Simulation summary

BEEF-vdW against the same mixture relaxed again predicts that YAM (yttrium aluminum monoclinic) (compare: mixture) has an E(compound) − E(competing-phase mixture) in BEEF-vdW of -12 meV atom⁻¹.